Computed values

* interface of AlAs with Ga<sub>0.625</sub>Al<sub>0.375</sub>As on AlAs(001): HSE06+SOC conduction-band edge of Ga0.625Al0.375As above that of AlAs 0.172 eV, valence-band edge of AlAs above that of Ga0.625Al0.375As -0.378 eV, theoretical bandgap of AlAs 1.992 eV, theoretical bandgap of Ga0.625Al0.375As 1.786 eV
* interface of Al<sub>0.5</sub>In<sub>0.5</sub>As with Al<sub>0.375</sub>In<sub>0.625</sub>As on InP(001): HSE06+SOC conduction-band edge of Al0.375In0.625As above that of Al0.5In0.5As -0.177 eV, valence-band edge of Al0.5In0.5As above that of Al0.375In0.625As -0.104 eV, theoretical bandgap of Al0.5In0.5As 1.429 eV, theoretical bandgap of Al0.375In0.625As 1.149 eV
* interface of Hg<sub>0.5625</sub>Zn<sub>0.1875</sub>Cd<sub>0.25</sub>Te with Hg<sub>0.0625</sub>Cd<sub>0.4375</sub>Mg<sub>0.5</sub>Te on Zn<sub>0.0625</sub>Mg<sub>0.9375</sub>Te(001): HSE06+SOC conduction-band edge of Hg<sub>0.0625</sub>Cd<sub>0.4375</sub>Mg<sub>0.5</sub>Te above that of Hg<sub>0.5625</sub>Zn<sub>0.1875</sub>Cd<sub>0.25</sub>Te 0.993 eV, valence-band edge of Hg<sub>0.5625</sub>Zn<sub>0.1875</sub>Cd<sub>0.25</sub>Te above that of Hg<sub>0.0625</sub>Cd<sub>0.4375</sub>Mg<sub>0.5</sub>Te 0.550 eV, theoretical bandgap of Hg<sub>0.5625</sub>Zn<sub>0.1875</sub>Cd<sub>0.25</sub>Te 0.405 eV, theoretical bandgap of Hg<sub>0.0625</sub>Cd<sub>0.4375</sub>Mg<sub>0.5</sub>Te 1.948 eV
* interface of SrHfO<sub>3</sub> with KTaO<sub>3</sub> on SrHfO<sub>3</sub>(001): a dielectric-dependent hybrid+SOC (remark: this method failed a lab check: barrier for electrons) conduction-band edge of KTaO<sub>3</sub> above that of SrHfO<sub>3</sub> -2.356 eV
* interface of AlN with In<sub>0.125</sub>Al<sub>0.75</sub>Ga<sub>0.125</sub>N on In<sub>0.0625</sub>Al<sub>0.9375</sub>N(0001): HSE06+SOC conduction-band edge of In<sub>0.125</sub>Al<sub>0.75</sub>Ga<sub>0.125</sub>N above that of AlN -0.972 eV, theoretical bandgap of AlN 5.447 eV, theoretical bandgap of In<sub>0.125</sub>Al<sub>0.75</sub>Ga<sub>0.125</sub>N 4.122 eV
* interface of In<sub>0.0625</sub>Al<sub>0.625</sub>Ga<sub>0.3125</sub>N with GaN on GaN(0001): HSE06+SOC conduction-band edge of GaN above that of In<sub>0.0625</sub>Al<sub>0.625</sub>Ga<sub>0.3125</sub>N -0.521 eV, theoretical bandgap of In<sub>0.0625</sub>Al<sub>0.625</sub>Ga<sub>0.3125</sub>N 4.174 eV, theoretical bandgap of GaN 3.223 eV
* LaAlO3/CaTiO3 on LSAT(001): a dielectric-dependent hybrid+SOC (remark: this method failed a lab check: barrier for electrons) conduction-band edge of CaTiO<sub>3</sub> above that of LaAlO<sub>3</sub> -1.472 eV
* interface of Al<sub>0.375</sub>In<sub>0.625</sub>P with Cd<sub>0.625</sub>Zn<sub>0.375</sub>S on Ge(110): HSE06+SOC (remark: this method failed a lab check: barrier for electrons) conduction-band edge of Cd0.625Zn0.375S above that of Al0.375In0.625P -0.551 eV
* interface of PbTiO<sub>3</sub> with YLu<sub>0.5</sub>Ga<sub>0.5</sub>O<sub>3</sub> on LSAT(001): a dielectric-dependent hybrid+SOC (remark: this method failed a lab check: barrier for electrons) conduction-band edge of YLu0.5Ga0.5O3 above that of PbTiO3 3.344 eV
* interface of Ga<sub>0.875</sub>In<sub>0.125</sub>As with GaP<sub>0.375</sub>As<sub>0.625</sub> on GaAs(001): HSE06+SOC conduction-band edge of GaP0.375As0.625 above that of Ga0.875In0.125As 0.347 eV, valence-band edge of Ga0.875In0.125As above that of GaP0.375As0.625 0.169 eV, theoretical bandgap of Ga0.875In0.125As 1.089 eV, theoretical bandgap of GaP0.375As0.625 1.605 eV
* interface of GaSb<sub>0.4375</sub>As<sub>0.5625</sub> with Ga<sub>0.0625</sub>In<sub>0.9375</sub>P on InP(110): HSE06+SOC conduction-band edge of Ga0.0625In0.9375P above that of GaSb0.4375As0.5625 -0.094 eV, valence-band edge of GaSb0.4375As0.5625 above that of Ga0.0625In0.9375P 0.792 eV, theoretical bandgap of GaSb0.4375As0.5625 0.653 eV, theoretical bandgap of Ga0.0625In0.9375P 1.351 eV
* interface of Al<sub>0.375</sub>In<sub>0.625</sub>As with In<sub>0.3125</sub>Ga<sub>0.6875</sub>As<sub>0.75</sub>Sb<sub>0.25</sub> on InP(001): HSE06+SOC conduction-band edge of In0.3125Ga0.6875As0.75Sb0.25 above that of Al0.375In0.625As -0.221 eV, valence-band edge of Al0.375In0.625As above that of In0.3125Ga0.6875As0.75Sb0.25 -0.433 eV, theoretical bandgap of Al0.375In0.625As 1.149 eV, theoretical bandgap of In<sub>0.3125</sub>Ga<sub>0.6875</sub>As<sub>0.75</sub>Sb<sub>0.25</sub> 0.495 eV
* interface of Cd<sub>0.5625</sub>Hg<sub>0.4375</sub>Te with CdTe<sub>0.6875</sub>Se<sub>0.3125</sub> on CdTe(001): HSE06+SOC conduction-band edge of CdTe0.6875Se0.3125 above that of Cd0.5625Hg0.4375Te 0.283 eV, valence-band edge of Cd0.5625Hg0.4375Te above that of CdTe0.6875Se0.3125 0.260 eV, theoretical bandgap of Cd0.5625Hg0.4375Te 0.516 eV, theoretical bandgap of CdTe0.6875Se0.3125 1.059 eV
* In0.4375Ga0.5625P/Al0.875Ga0.125As on GaAs(001): HSE06+SOC conduction-band edge of Al<sub>0.875</sub>Ga<sub>0.125</sub>As above that of In<sub>0.4375</sub>Ga<sub>0.5625</sub>P -0.013 eV, valence-band edge of In<sub>0.4375</sub>Ga<sub>0.5625</sub>P above that of Al<sub>0.875</sub>Ga<sub>0.125</sub>As 0.023 eV, theoretical bandgap of In<sub>0.4375</sub>Ga<sub>0.5625</sub>P 1.955 eV, theoretical bandgap of Al<sub>0.875</sub>Ga<sub>0.125</sub>As 1.965 eV
* interface of Ag<sub>0.5</sub>K<sub>0.5</sub>NbO<sub>3</sub> with KTaO<sub>3</sub> on SrTiO<sub>3</sub>(001): a dielectric-dependent hybrid+SOC (remark: this method failed a lab check: barrier for electrons) conduction-band edge of KTaO3 above that of Ag0.5K0.5NbO3 0.567 eV
* interface of Zn<sub>0.125</sub>Mg<sub>0.875</sub>Se<sub>0.5</sub>Te<sub>0.5</sub> with Mg<sub>0.3125</sub>Zn<sub>0.6875</sub>Te on GaSb(001): HSE06+SOC conduction-band edge of Mg0.3125Zn0.6875Te above that of Zn0.125Mg0.875Se0.5Te0.5 0.241 eV, valence-band edge of Zn0.125Mg0.875Se0.5Te0.5 above that of Mg0.3125Zn0.6875Te -0.728 eV, theoretical bandgap of Zn<sub>0.125</sub>Mg<sub>0.875</sub>Se<sub>0.5</sub>Te<sub>0.5</sub> 2.698 eV, theoretical bandgap of Mg0.3125Zn0.6875Te 2.211 eV